Simulation summary

Crystal	Symmetry	Theory	Remark	Enthalpy of mixing ΔH_mix from the Imm2 end members Mg4ZnS2Se3 and Mg4ZnS2Te3 [meV/atom]
Mg4ZnS2Te2Se	Cm, #8	HSE06	doubtful: it includes the strain energy of another functional's geometry	-0.570